Simulation summary

1. pristine RuAl(110), surface Ru atom (bonded to 6 Al and 4 Ru, and to Si and Cl of the adsorbate; 0.2 Å above the adsorbate-free surface's top heavy atom; one of 2 alike) beside reacted SiMeCl3 (split into CH3Si (on Al and Ru) and 3 × Cl (on Al and Ru)), coverage = 1.00/nm2: r²SCAN ΔSCF on r²SCAN+rVV10 geometries (remark: its lab check passed, but had no case like this; other products may be lower) ruthenium 3d5/2 core-electron binding energy shift (ΔCEBE) from the same level in the substrate 0.45 eV, initial-state Ru 3d5/2 chemical shift referenced to the substrate signal 0.42 eV, relaxation contribution to the Ru 3d5/2 chemical shift with respect to the substrate peak 0.03 eV